## baddeleyite-type HfO$_2$, defect pair of niobium at the hafnium position and the oxygen vacancy, at the O site with 3 Hf neighbors (average distance 2.08 Å), spin moment 1 μB in the -2 charge state and 2 μB in the -3 charge state, with the -2 charge state in a metastable structure
DD-r2SCAN + one-dimensional multiphonon theory with HSE06 coupling results
remark: a lower electronic state was found; the spin is unsure; such values missed their lab check badly, and real capture can be far faster
direct MPE electron capture cross section at 300 K (initial charge -2): 1.6e-18 cm²